Formula; Space group; Case; Functional; Result
alpha-tin; Fd-3m, no. 227; (111) biaxial strain, ε = +0.5%; GFN1-xTB (tight binding); "E_strain 0.611 meV atom⁻¹; mean in-plane stress σ_∥ (positive = tensile) 0.512 GPa"
orthorhombic LiMg2O4; Imma, no. 74; -; PBEsol; mean density of states in a window of roughly ±0.4 eV centred on E_F 0.633 states/eV per atom
beta-MgPd3; -; -; SCAN; mean density of states in a window of roughly ±0.2 eV centred on E_F 0.887 states/eV per atom
tin disulfide; -; freestanding sheet; SCAN; calculated bandgap 1.95 eV
trigonal Hf2S3Se; P3m1, no. 156; -; PBE+D3(BJ); hole effective mass (harmonic mean over directions) 0.303 mₑ
orthorhombic HfTiSi2; Cmmm, no. 65; under 5 GPa; PBEsol; "maximum first-shell bond length around silicon 2.926 Å; volumetric strain -3.492 %"
monoclinic HfCoIr2Si4; Pm, no. 6; -; PET-OMat-S (machine-learned potential); ΔE_f -0.54 eV/atom
cubic IrIn; Pm-3m, no. 221; -; PBE; "mean density of states in a window of roughly ±0.2 eV centred on E_F 0.611 states/eV per atom; ⟨v_F⟩ 3.123 10⁵ m/s"